Simulation summary

Within DFT (PBEsol), a neutral In vacancy (site 4 of 5) in In5AlN5As (P3m1) (36-atom cell) (remark: doubtful: the moment doesn't fit the electron count, so bands are partly filled on this k-mesh) is found to have a net μ_spin per cell of 0.625 μ_B and a highest spin moment of any atom of 0.093 μ_B.
Within PBEsol+SOC, substitutional Al on the Pb site in Ca1 Pb1 Se4 Sr2 (#10) (1 in 4) is found to have a net μ_spin per cell of 0.996 μ_B, a highest spin moment of any atom of 0.205 μ_B and a largest magnitude of the atomic orbital moment μL of 0.001 μ_B.
Substitutional C on the O site (3-fold site) in Gd1 O4 Ta1 (#13) (12.5% C) was studied in DFT (PBEsol), where its net μ_spin per cell equals 16 μ_B and its highest spin moment of any atom equals 6.893 μ_B.
CoPd (P3m1) was studied in r2SCAN+rVV10 (remark: doubtful), where its net μ_spin per cell equals 27.36 μ_B.
A neutral Ti vacancy (site 3 of 5) in Ba1 O11 Ti5 (#14) (68-atom cell) was studied in DFT (r2SCAN), where its net μ_spin per cell equals 2 μ_B and its highest spin moment of any atom equals 0.848 μ_B.
Within DFT (LDA), substitutional Cl on the Se site in Mg1 Pb2 S2 Se1 (#156) (1 in 4) (remark: doubtful) is found to have a net μ_spin per cell of 0.203 μ_B and a highest spin moment of any atom of 0.009 μ_B.
Substitutional Mo on the Sr site (12-fold site) in Ruddlesden–Popper Sr3Ti2O7 (#139) (16.7% Mo) was studied in HLE17, where its net μ_spin per cell equals 2 μ_B and its highest spin moment of any atom equals 2.317 μ_B.
Hf substituting for Nb in fergusonite YNbO4 (C2/c) (1 in 4) was studied in DFT (r2SCAN), where its net μ_spin per cell equals 1 μ_B and its highest spin moment of any atom equals 0.253 μ_B.
Within hybrid DFT (HSE06), neutral Se on the Au site (2-fold site) in Au1 O1 Sc1 Se1 (#4) (32-atom cell) (remark: doubtful) is found to have a net μ_spin per cell of 0.000 μ_B and a highest spin moment of any atom of 0.000 μ_B.
Mg substituting for Si in CuSiO3 (Pmma) (25% Mg) was studied in optB86b-vdW (remark: not the ground state), where its net μ_spin per cell equals 1.999 μ_B and its highest spin moment of any atom equals 0.294 μ_B.
Within mBEEF, a neutral Pb vacancy (site 2 of 2) in Cd1 Pb3 Se1 Te3 (#47) (32-atom cell) (remark: doubtful: the moment doesn't fit the electron count, so bands are partly filled on this k-mesh) is found to have a net μ_spin per cell of 1.497 μ_B and a highest spin moment of any atom of 0.126 μ_B.
Substitutional Be on the Ga site in beta-GaSe (1 in 16) was studied in rMS-RPBEl (remark: doubtful), where its net μ_spin per cell equals 0.222 μ_B and its highest spin moment of any atom equals 0.021 μ_B.
Neutral interstitial Li in Lu2 Mg1 O6 Ti1 (#14) (40-atom cell) was studied in TASK, where its net μ_spin per cell equals 1 μ_B and its highest spin moment of any atom equals 0.675 μ_B.
Within r2SCAN+D3(BJ)-ATM, substitutional Al on the Se site (site 1 of 2) in epsilon-InSe (#187) (1 in 16) (remark: doubtful: the moment doesn't fit the electron count, so bands are partly filled on this k-mesh) is found to have a net μ_spin per cell of 0.767 μ_B and a highest spin moment of any atom of 0.165 μ_B.
Within DFT (r2SCAN), H substituting for O (6-fold site) in BaMgO2 (P4/nmm) (1 in 16) (remark: doubtful) is found to have a net μ_spin per cell of 0.082 μ_B and a highest spin moment of any atom of 0.004 μ_B.
Neutral interstitial Sr in Li2 Se2 Sr1 (#164) (30-atom cell) was studied in PBEsol0 (remark: doubtful), where its net μ_spin per cell equals 0.500 μ_B and its highest spin moment of any atom equals 0.012 μ_B.
Within DFT (PBEsol), a neutral Al vacancy in B3 AlAs (54-atom cell) (remark: doubtful: the moment doesn't fit the electron count, so bands are partly filled on this k-mesh) is found to have a net μ_spin per cell of 1.25 μ_B and a highest spin moment of any atom of 0.091 μ_B.
A neutral U vacancy in Cu4 Pd1 U1 (#216) (24-atom cell) was studied in DFT (PBEsol) (remark: doubtful: the moment doesn't fit the electron count, so bands are partly filled on this k-mesh), where its net μ_spin per cell equals 4.519 μ_B and its highest spin moment of any atom equals 1.284 μ_B.
Substitutional Mg on the Li site in Li3 O4 Ta1 (#217) (1 in 12) was studied in DFT (PBEsol) (remark: doubtful: the moment doesn't fit the electron count, so bands are partly filled on this k-mesh), where its net μ_spin per cell equals 0.786 μ_B and its highest spin moment of any atom equals 0.170 μ_B.
Within hybrid DFT (HSE06), substitutional Cl on the C site in C1 Mn3 Sn1 (#221) (1 in 7) is found to have a net μ_spin per cell of 65.75 μ_B and a highest spin moment of any atom of 3.071 μ_B.
Within DFT (r2SCAN), substitutional W on the Zn site in LiNbO3-type ZnSnO3 (#161) (1 in 8) (remark: doubtful: the moment doesn't fit the electron count, so bands are partly filled on this k-mesh) is found to have a net μ_spin per cell of 3.006 μ_B and a highest spin moment of any atom of 1.616 μ_B.
Within HISS, substitutional As on the Te site (site 1 of 2) in Cd3 Hg3 S4 Te2 (#156) (1 in 6) (remark: doubtful) is found to have a net μ_spin per cell of 0.000 μ_B and a highest spin moment of any atom of 0.023 μ_B.
Substitutional Sc on the Ti site in Mg1 O5 Ti1 Zr1 (#36) (1 in 6) was studied in DFT (r2SCAN), where its net μ_spin per cell equals 1 μ_B and its highest spin moment of any atom equals 0.437 μ_B.
Within PBEsol+SOC, a neutral W vacancy in Cl4 W1 (#12) (40-atom cell) (remark: doubtful) is found to have a net μ_spin per cell of 0.322 μ_B, a highest spin moment of any atom of 0.075 μ_B and a largest magnitude of the atomic orbital moment μL of 0.006 μ_B.
A neutral Ba vacancy (8-fold site) in Ba6 Ni5 O15 (#155) (26-atom cell) was studied in PBEsol+U, where its net μ_spin per cell equals 2 μ_B and its highest spin moment of any atom equals 1.543 μ_B.
Mn3Al8CdSi (Cm) (far pair) was studied in mBEEF (remark: doubtful: the moment doesn't fit the electron count, so bands are partly filled on this k-mesh), where its net μ_spin per cell equals 10.61 μ_B and its highest spin moment of any atom equals 2.148 μ_B.
In4 N1 O7 Sr2 (#28) (middle pair) was studied in rev-vdW-DF2, where its net μ_spin per cell equals 2 μ_B and its highest spin moment of any atom equals 0.537 μ_B.
Fe substituting for Si in akimotoite (MgSiO3) (R-3) (25% Fe) was studied in AM05, where its net μ_spin per cell equals 1.999 μ_B and its highest spin moment of any atom equals 1.738 μ_B.
A neutral Y vacancy (next to 6 Sb) in Bi1 Sb3 Y4 (#221) (32-atom cell) was studied in DFT (PBEsol) (remark: doubtful), where its net μ_spin per cell equals 0.271 μ_B and its highest spin moment of any atom equals 0.020 μ_B.
Substitutional Cr on the Mn site (8-fold site) in Mn2 Se3 V1 (#6) (1 in 8) was studied in r2SCAN+rVV10, where its net μ_spin per cell equals 1 μ_B and its highest spin moment of any atom equals 4.038 μ_B.
Neutral Ge on the Nb site in Ge1 Nb1 O6 Sc1 (#102) (36-atom cell) was studied in DFT (r2SCAN) (remark: doubtful: the moment doesn't fit the electron count, so bands are partly filled on this k-mesh), where its net μ_spin per cell equals 0.797 μ_B and its highest spin moment of any atom equals 0.147 μ_B.
A neutral Te vacancy (site 4 of 4) in ordered PbSe0.375Te0.625 (#115) (32-atom cell) was studied in WC, where its net μ_spin per cell equals 0.041 μ_B and its highest spin moment of any atom equals 0.003 μ_B.